First-principles data

When the (Y_La–Va_O) defect complex in hexagonal La2O3 (in its lowest form at each charge) is calculated with DD-r²SCAN (remark: not checked against measurements), the minimum principal component of the elastic dipole tensor for q = 0 (positive = expansive) is -1.1 eV, the middle principal value of the elastic dipole tensor P_ij at q = 0 (positive = expands the crystal) is -0.8 eV and the largest principal value of the elastic dipole tensor in charge state 0 (positive for lattice expansion) is 0.7 eV.
When gas-phase dissociative electron capture by [NbCl5(thf)] producing [NbCl5]⁻ and neutral tetrahydrofuran (thf: tetrahydrofuran) is calculated with r²SCAN-D4//ωB97X-D3(BJ) (remark: not checked against measurements), the thermochemical onset at 0 K is -2.02 eV.